Simulation summary

Compound	Functional	Remark	κ_AF(100 K) [W/(m·K)]	κ_AF(150 K) [W/(m·K)]	κ_AF(200 K) [W/(m·K)]	κ_AF(250 K) [W/(m·K)]	κ_AF(400 K) [W/(m·K)]	κ_AF(500 K) [W/(m·K)]
glassy SiC (atomic ratio Si:C = 36:64, ρ = 2.861 g/cm³)	r²SCAN+rVV10	a learned potential made the glass; this method failed its lab check; its conductivities tend to be low	0.500	0.810	1.04	1.19	1.44	1.52